First-principles data

We ran r2SCAN+rVV10 on Si adsorbed on free-standing single-layer 2H-WS$_{2}$ (remark: not checked against measurements) and found that its binding energy of the free neutral atom to the sheet (positive if bound) is 1.32 eV.